First-principles data

formula, space group, case, theory, remark, result
Li2CdI4, "P-42m, tetragonal", +2.4% biaxial strain in the (001) plane, r2SCAN+D3(BJ)-ATM, -, "strain-induced change in total energy 1.282 meV atom⁻¹; average in-plane normal stress (+ tensile, − compressive) 0.224 GPa"
NbZrTa2Si2, "Fmm2, orthorhombic", on the lattice of HfZrTa2Si2, GGA-PBEsol, -, λep 0.459; mean free path le of conduction electrons at 300 K 4.042 nm
Cd4HgSeTe4, "I-4, tetragonal", -, PET-MAD-S 1.6 (machine-learned potential), -, VRH shear modulus G 12.96 GPa; Hill-averaged Young's modulus 35.05 GPa; elastic stiffness constant C11 54.17 GPa; elastic stiffness constant C12 30.44 GPa; elastic stiffness constant C13 34.86 GPa; elastic stiffness constant C33 48.57 GPa
MgCd3SeSTe2, "Pm, monoclinic", -, GGA-PBEsol, -, bulk modulus B 46 GPa
Zr4B2SnGe, "P-6m2, hexagonal", -, r²SCAN, -, atomic volume 18.6 Å³ per atom
ordered Sn0.1Si0.3Ge0.6, "Cm, monoclinic", at 8 GPa, LDA, -, calculated min. direct gap 0.389 eV
2H-SnS2, P-3m1, -, rev-vdW-DF2, -, atomic volume 23.0 Å³ per atom
Ti2RuPdGa2, "P-6m2, hexagonal", at 12 GPa, LDA, -, atomic volume 13.3 Å³ per atom
SrAlGaSe4, Ama2, on the lattice of BaAlGaSe4, DD-RSH-CAM, -, calculated min. direct gap 4.229 eV
Pb4ZnSSe4, "R3m, rhombohedral", -, GGA-PBEsol, -, atomic volume 32.6 Å³ per atom
NbTiGeSi3, "C2, monoclinic", -, r²SCAN, -, λep 0.199; mean free path le of conduction electrons at 300 K 19.33 nm
Zr3Zn2Sn, P4/mmm, -, HSE, -, calculated band gap 0.00 eV
Au2SbAsS4, "P1, triclinic", -, GGA-PBEsol, doubtful: the cell and its end members may not have kept one structure, AuSbS2–AuAsS2 mixing energy (P-1 endmembers as reference) 4.531 meV atom⁻¹
CsNbS3, "Amm2, orthorhombic", -, r²SCAN, doubtful: it relaxed to a cell whose proportions differ from the given one's by over 8%; without LO-TO splitting, highest phonon wavenumber at q = 0 (without LO–TO splitting) 489 cm^-1
Cu2TeI6, "R-3, rhombohedral", -, rVV10, -, me* 0.33 m_e
MgV2S6, "C2/m, monoclinic", -, HSE, -, calculated min. direct gap 1.580 eV